{"compound": "Mg5CdZn4Sn2", "space_group": "I4/mmm", "method": "r2SCAN+rVV10", "volume [Å³/atom]": 19.3}
{"compound": "TaNb5AsP5", "space_group": "Imm2, orthorhombic", "method": "r2SCAN", "volume [Å³/atom]": 16.2}